Calculated properties

Q: What does r2SCAN give for Nb7Fe6B8 (space group P6/m)?
A: The net spin moment is 0.00 Bohr magnetons per atom.

Task: estimate the r2SCAN result for Ni2RhCu5 (space group Pbam).
Answer: 450 nm reflectance 60 %, 550 nm reflectance 62 %, 633 nm reflectance 65 % and 650 nm reflectance 66 %

Q: What does r2SCAN give for Y2Ni3RhAs4 (space group P-4m2)?
A: The interband ε2 at 0.5 eV is 48, the interband ε2 at 0.75 eV is 58, the interband ε2 at 1 eV is 33, the interband ε2 at 1.25 eV is 26, the interband ε2 at 1.5 eV is 19 and the interband ε2 at 2 eV is 18.

Task: estimate the r2SCAN result for Rh3ZnIn2 (space group P4/mmm).
Answer: mean atomic volume 15.4 Å³ per atom

Q: What does r2SCAN give for Ca2TaIr4Ge3 (space group P-4m2)?
A: The stiffness coefficient c11 is 192 GPa, the stiffness coefficient c12 is 128 GPa, the stiffness coefficient c13 is 112 GPa, the stiffness coefficient c33 is 234 GPa, the stiffness coefficient c44 is 55.1 GPa and the stiffness coefficient c66 is 80.4 GPa.

Q: What does r2SCAN give for LaMnSbO (space group P4/nmm)?
A: The average on-site plus induced spin moment μs per Mn is 4.54 μ_B.

Task: estimate the r2SCAN result for Sr5AgO6 (space group C2/m).
Answer: dE_g/dP -5.2 meV/GPa, calculated band gap volume deformation potential 0.46 eV, calculated V(∂Eg^dir/∂V) 0.44 eV, normalized volume derivative of the magnetic moment, (V/M)(dM/dV) 0.25 and hydrostatic bulk modulus 89.0 GPa

Task: estimate the r2SCAN result for Sc2Ni6Al (space group P-3m1).
Answer: interband ε2 at 0.5 eV 87, interband ε2 at 0.75 eV 41, interband ε2 at 1 eV 37, interband ε2 at 1.25 eV 38, interband ε2 at 1.5 eV 33 and interband ε2 at 2 eV 22

Q: What does r2SCAN give for CsIn3O5 (space group Pnma)?
A: The avg. Bader vol. (Cs) is 32.3 Å^3, the avg. Bader vol. (In) is 12.2 Å^3 and the avg. Bader vol. (O) is 14.5 Å^3.

Q: What does r2SCAN give for Tutton salt Tl2Cu(SO4)2·6H2O?
A: The formation energy relative to the convex hull is 0.0 meV/atom, the cohesion energy is 3.81 eV atom⁻¹, the crystal density is 3.79 g cm⁻³ and the heat of formation with spin-orbit effects included is -1.158 eV atom⁻¹.

Q: What does r2SCAN+U give for NiMnV2O7 (space group C2)?
A: The net spin moment is 0.00 Bohr magnetons per atom.

Task: estimate the r2SCAN+rVV10 result for CsAgBrCl (space group P4/nmm).
Answer: calculated smallest direct gap 3.01 eV

Task: estimate the r2SCAN result for HfTaN (space group P4/nmm).
Answer: stiffness coefficient c11 350 GPa, stiffness coefficient c12 142 GPa, stiffness coefficient c13 180 GPa, stiffness coefficient c33 442 GPa, stiffness coefficient c44 129 GPa and stiffness coefficient c66 150 GPa

Task: estimate the r2SCAN result for Sc2ZrAlO (space group P4/mmm).
Answer: mean atomic volume 16.9 Å³ per atom

Q: What does r2SCAN+U give for SrCoF4 (space group Ama2)?
A: The 3d orbital population per Co atom (occupied states) is 7.1, the DOS-weighted average of E − E_VBM over occupied Co 3d states is -2.16 eV, the 2p orbital population per F atom (occupied states) is 5.8 and the DOS-weighted average of E − E_VBM over occupied F 2p states is -4.06 eV.

Task: estimate the HSE06 result for Na2MnRh2Se6 (space group C2/m).
Answer: calculated band gap 0.76 eV

Q: What does r2SCAN+rVV10 give for C4H16Cl4N2O2Pd (space group P2_1/c)?
A: The valence-band separation Ev1 − Ev2 is 0.00 eV.

Q: What does r2SCAN give for TiTaAlC (space group P6_3mc)?
A: The unscreened Drude plasma energy is 3.82 eV, the unscreened plasma energy (minimum over polarisation directions) is 3.64 eV, the energy of the lowest-lying plasmon is 19.03 eV, the total solar absorptance of an opaque surface is 49 %, the daylight transmittance of a 10 nm film is 32 % and the width of the photon-energy range with hyperbolic dispersion is 0.00 eV.

Q: What does r2SCAN give for BaNb3O7N (space group Cm)?
A: The dE_g/dP is 8.4 meV/GPa, the calculated band gap volume deformation potential is -0.97 eV, the calculated V(∂Eg^dir/∂V) is -0.97 eV and the hydrostatic bulk modulus is 116 GPa.

Task: estimate the r2SCAN result for ZnGa12Al6 (space group R-3).
Answer: mean atomic volume 17.8 Å³ per atom

Q: What does r2SCAN give for ZrNi6Ge6 (space group P6/mmm)?
A: The 4p orbital population per Ge atom (occupied states) is 2.9 and the occupied Ge 4p band centre relative to EF is -4.36 eV.

Q: What does r2SCAN give for Ba5Sr4In4 (space group Cm)?
A: The crystal density is 4.34 g cm⁻³.

Task: estimate the r2SCAN result for La2Cu3Al5 (space group Ibam) (remark: metallic, and in good metals electrons carry most of the heat).
Answer: ratio of bulk to shear moduli (K/G) 1.72, longitudinal sound velocity vL 5.43 km/s, shear wave velocity 3.11 km/s, Debye sound velocity vD 3.45 km/s, ΘD 384 K and minimum phonon thermal conductivity 0.90 W/(m K)

Task: estimate the r2SCAN result for Sc5TaIr6 (space group Immm).
Answer: 450 nm reflectance 42 %, 550 nm reflectance 45 %, 633 nm reflectance 55 % and 650 nm reflectance 57 %